Simulation summary

At the r2SCAN level, cubic ZnTa2N4 (100) in Fd-3m (remark: may be polar) shows a surface energy per unit area of 1.62 J m-2.
At the r2SCAN level, the (11-21) surface of Ca2Pd4As3 in P-62m shows a surface energy per unit area of 0.94 J m-2.
According to r²SCAN+rVV10, the (211) surface of AgCuCdSnSe4 in I-4 has a surface energy per unit area of 0.58 J m-2.
According to r2SCAN, the (100) surface of Ba2HfTiO6 in Fm-3m has a surface energy per unit area of 1.20 J m-2.
According to r2SCAN, monoclinic ordered Ca4Ta5.5Nb0.5O19 (201) in P2 has a surface energy per unit area of 1.05 J m-2.
At the PBEsol level, the (01-12) surface of anti-CdI2-type Ti2O in P-3m1 shows a surface energy per unit area of 2.02 J m-2.
At the r2SCAN level, monoclinic silver antimony sulfide (110) in C2/c shows a surface energy per unit area of 0.29 J m-2.
At the r2SCAN level, the (112) surface of Hf2Sn in I4/mcm shows a surface energy per unit area of 1.52 J m-2.
At the r2SCAN level, tetragonal Sr4InO5 (100) in I4 shows a surface energy per unit area of 0.57 J m-2.
According to r²SCAN+U, monoclinic SrLaNiTaO6 (310) in Cm (remark: perhaps lowered by a distortion) has a surface energy per unit area of 1.29 J m-2.
At the r²SCAN+rVV10 level, the (120) surface of AgHg2GaS4 in Pmn21 shows a surface energy per unit area of 0.33 J m-2.
According to r2SCAN, trigonal AcHf2N3 (01-11) in P-3m1 has a surface energy per unit area of 1.16 J m-2.